Calculated properties

[HSEsol] rutile SnO2 (P4_2/mnm), antimony atom occupying a tin lattice site next to a gallium atom occupying a tin lattice site, lowest-energy configuration for each charge state (remark: the supercell may bias an open shell's anisotropy; not checked against measurements): strain derivative of the defect formation energy, dE_f/dε, for biaxial tension in the (001) plane, q = +1, EF at the VBM = 82 meV/%, strain sensitivity of the charged-state formation energy at the VBM, q = +1, uniaxial tensile stress along [100], signed per unit tensile strain = 16 meV/%
[harmonic transition-state theory on optB88-vdW//rev-vdW-DF2] the reaction Ru(CH3)Cp(CO)2* → Ru(CH3)Cp(CO)* + CO* on Ru(0001) precovered with 6.3 CH3 per nm², 1.59 nm² cell (remark: the same calculation in rev-vdW-DF2 missed its lab check on clean surfaces' barriers; the layer rearranges into a higher form than its reference, and a lower one may exist; the search may have missed a lower arrangement of the layer; any barrier to entering the layer is left out; may be too fast, as any rise to the separated fragments isn't counted): log10 of the reactive sticking coefficient at 300 °C, neglecting site blocking by the layer = 0.0
[r²SCAN+rVV10//rev-vdW-DF2] the reaction RhCp(CO)* → Rh(Cp)* + CO* on Rh(100) (remark: the same calculation in rev-vdW-DF2 missed its lab check; a ligand is bound by another atom than usual; an adsorbate's ring lies on the surface, and has nearly left its metal; the top lies below the separated reactants or products): energy barrier for the surface reaction from the adsorbed initial state = 0.12 eV
[r²SCAN on HSE06 geometries] Si2N2O (Cmc21), Al on Si's site next to B on Si's site, charge 0, spin 1, about C1 symmetry, nucleus: N with 1 B at 1.58 Å, 1 Si at 1.77 Å and 1 Al at 1.93 Å, with the most spin (remark: in a test radical the isotropic part was over 25% off the all-electron value): a_iso(¹⁴N) = 24.6 MHz, nitrogen-14 anisotropic hyperfine parameter (A∥ − a)/2 = 18.6 MHz
[r²SCAN+rVV10//rev-vdW-DF2] adsorbed TaCl5 on the aluminum-terminated (110) surface of Al3Ta already bearing 5.0 C2H5 per square nanometer, slab cell with a surface area of 1.4 nm² (remark: the same calculation in rev-vdW-DF2 missed its lab check on clean surfaces; it binds differently on the clean surface): adsorption energy difference from the bare surface (positive if weaker) = 2.11 eV
[HSE06 hybrid DFT] monoclinic ZrO2, chlorine atom occupying an oxygen lattice site next to a carbon atom occupying an oxygen lattice site, charge -2, spin 1/2, on the O site with 4 Zr at a mean 2.21 Å and the O site with 3 Zr at a mean 2.09 Å, about C1 symmetry, nucleus: O with 4 Zr at 2.11 to 2.31 Å, 2.11 Å from the atom with the most spin: isotropic hyperfine interaction with the oxygen-17 nucleus = 1.72 MHz, uniaxial hyperfine constant b of the oxygen-17 nucleus (A∥ = a + 2b) = -6.54 MHz, ¹⁷O CQ = -0.38 MHz, quadrupole asymmetry parameter = 0.14, integrated spin magnetization in the atom's Voronoi volume = 0.071 electrons, l = 1 component of the spin population in the atom's PAW sphere = 0.014 electrons
[r²SCAN-D4/SMD//B3LYP-D4] Zn-O cleavage step in wet etching of In, Ga, Zn or Sn oxide (e.g. IGZO or ITO) with aqueous HCl (cluster model Zn(OH)(H2O)2-OIn(OH)2(H2O)), with 3 extra waters treated explicitly, 1 mol L⁻¹ preassembled etchant, metal first coordinates the incoming group (remark: this method missed its lab check; the change with temperature is unreliable; the metal has fewer neighbors than in many solids, so may react far more easily than its film; the metal may hold too few waters; ωB97M-V's barriers on metals are below measured ones; forms with a further bridge, which can be much lower, were left out): log₁₀(k_TST/s⁻¹) per bond (80 °C, [preassociated etchant] = 1 M) = 6.6
[rev-vdW-DF2 on r²SCAN+rVV10 geometries] hydrogenated amorphous carbon with 36 atomic percent hydrogen (simulated as C96H54), reaction C=C + NH3 → C(NH2)-CH of one molecule with one C=C bond, at one 1.36 Å bond picked for a low transition state, with the attacked C bonded to 3 C, and the double bond's other C to 3 C at angles of 117° and 124° to the bond (remark: barely checked against measurements; the glass is a bond-switching model; probably about 0.2 eV too low, to judge by coupled cluster on molecules): transition-state energy relative to the gas-phase molecule and pristine glass = 1.66 eV, ETS − E(lowest state of the molecule beside the bond) = 1.02 eV
[HSE06 on r²SCAN geometries] amorphous oxide with a metal composition of In:Ga:Zn = 1:3:6, O atom (bonded to 1 Ga and 3 Zn; 3.63 Å from the defect) at an O vacancy (charge 0; the missing O was bonded to 4 Zn; nearest metals Zn at 1.6 Å, Zn at 1.8 Å, Zn at 1.9 Å, Zn at 2.6 Å and Ga at 3.5 Å) (remark: such values missed their lab check; a learned potential made the glass): ¹⁷O quadrupolar coupling constant C_Q = 1.52 MHz
[HSE06 on r²SCAN geometries] P63mc phase of ZnO incorporating 2.6×10²¹ P atoms per cm³ in place of 6.25% of its Zn atoms, periodic array of neutral dopants, undoped r2SCAN lattice, site symmetry m, no SOC (remark: this method missed its lab check): conductivity effective mass along c (pristine host, rigid-band model, same electron density) = 0.538 m_e, free-carrier optical mass for light polarized perpendicular to c (rigid-band host, equal electron concentration) = 0.557 m_e
[HSE06 hybrid DFT] AlN, osmium atom occupying an aluminum lattice site, charge -1, spin 1, about C3v symmetry, nucleus: N with 3 Al at 1.82 to 1.85 Å and 1 Os at 2.12 Å, 2.12 Å from the atom with the most spin, mean of 3 alike: smallest-magnitude principal value of the ¹⁴N hyperfine tensor = -0.68 MHz, ¹⁴N A-tensor eigenvalue of intermediate magnitude = 2.63 MHz, A(¹⁴N) principal value (largest in magnitude) = 4.49 MHz, core-polarization contribution to the ¹⁴N isotropic hyperfine coupling constant = -2.03 MHz
[r²SCAN ΔSCF] amorphous indium gallium oxide with an atomic In:Ga ratio of 1:2, O atom (neighbours Ga at 1.84 Å (which has 5 O), Ga at 1.94 Å (5 O), Ga at 2.16 Å (4 O); 2.45 Å from the defect) at an O vacancy holding two H (charge 0; as two H on metals; the missing O was bonded to 3 Ga; nearest metals Ga at 1.9 Å, Ga at 2.3 Å, Ga at 2.7 Å, Ga at 3.0 Å and Ga at 3.3 Å) (remark: not checked against measurements; a learned potential made the glass; includes a lasting rearrangement of the glass): ΔEB(O 1s) with respect to the pristine-film O average = -0.37 eV
[DFT (PBEsol)] hydroxylated m-HfO2(-111) surface (OH coverage: 2.3 nm⁻² terminal, 2.3 nm⁻² bridging), band of the O-H stretch of hydrogen-bonded OH bonded to two Hf (the lower in wavenumber of 2 such; one mode per cell) at the reacting site after the step O-H* + MoOCl4 → O-MoOCl3* + HCl, 1.3 nm² per periodic cell (remark: not checked against measurements; other bonds also changed, which the equation doesn't show; the product may have lower forms; rough, from few k-points): IIR per cell (in-plane, x + y) = 2600 km/mol
[RPBE//rev-vdW-DF2] reaction Ir(C2H4)2(acac)* → Ir(CH3C(O)CC(CH3)O)(C2H4)2* + H* on Ir(111) precovered with 15.5 Zn per nm², 1.61 nm² cell, acac: acetylacetonate (remark: the barrier may be far too high, as the path may not begin at the reactant's lowest pose): transition-state energy relative to the gas-phase reactant = 3.09 eV
[PBEsol ΔSCF on HSE06 geometries] bilayer of a-HfO2 on top of a-In3GaZn2O8, O atom (bonded to 2 Zn at 1.97 to 2.04 Å, 1 Hf at 2.09 Å and 1 In at 2.17 Å; 2.1 Å from the defect's centre; 1.2 Å into the amorphous In3GaZn2O8 from the interface) at an O vacancy with added NH (charge +6; 0.7 Å into the amorphous In3GaZn2O8 from the interface) in a stack (remark: atoms' shifts narrowly missed their lab check; one small model of the interface; includes a wider rearrangement of the stack; atoms move off their sites; the passivant doesn't stay bonded at the defect; a lower structure may be missing): ΔEB(O 1s) referenced to the average line position inside the a-In3GaZn2O8 layer without the defect = 0.33 eV, O 1s binding energy shift due to initial-state effects, relative to the line averaged over the interior of the amorphous In3GaZn2O8 before the defect is introduced = 0.29 eV, final-state contribution to the O 1s core-level shift relative to the mean line inside defect-free amorphous In3GaZn2O8 = 0.04 eV
[r²SCAN ΔSCF] amorphous oxide with a metal composition of In:Ga:Zn = 1:1:4, hydroxyl's O at an O vacancy holding two H (charge +2) (remark: a learned potential made the glass; some sites aren't minima in HSE06): 1σ width of the O 1s core-level shift (CLS) distribution for 6 sites = 0.46 eV